First-principles data

formula; symmetry; method; remark; E_f [eV/atom]
cubic intermetallic YAg4In; #216; LDA; doubtful: it includes the strain energy of another functional's geometry; -0.27
hexagonal intermetallic Cd2Al; #189; optB88-vdW; -; 0.12
hexagonal ZnCuP (zinc copper phosphide); #189; TM; doubtful: it includes the strain energy of another functional's geometry; 0.00
tetragonal LiAlCl4 (lithium aluminum chloride); #82; SG4; -; -1.60